Computed values

formula, symmetry, theory, bulk modulus K [GPa]
tetragonal Ba2NaO4Sc, No. 123, GGA-PBEsol, 71
NbTaWMo, Pmmm, GGA-PBEsol, 248
orthorhombic AlAs3GaIn, No. 44, GGA-PBEsol, 65
BaPdTe, I41md, PET-OMAD-S (machine-learned potential), 55